Calculated properties

## Ti2V2C3 [R-3m]
PBEsol results
B0: 244 GPa